First-principles data

With hybrid DFT (HSE06), we obtain for a defect pair of substitutional Mn on the Ga site and interstitial N in wurtzite GaN (charge 0, spin 5/2, about C1 symmetry, nucleus: Ga with 4 N at 1.91 to 1.98 Å, 3.36 Å from the atom with the most spin) (remark: a state with opposed spins is lower; not HSE06's ground state) a quadrupole coupling eQVzz/h of ⁶⁹Ga of 40.0 MHz, a field-gradient asymmetry η of 0.25, a net spin on the atom (in its Voronoi cell) of 0.032 electrons, a net s spin on the atom (in its PAW sphere) of 0.009 electrons, a net p spin on the atom (in its PAW sphere) of 0.027 electrons and a net d spin on the atom (in its PAW sphere) of 0.008 electrons.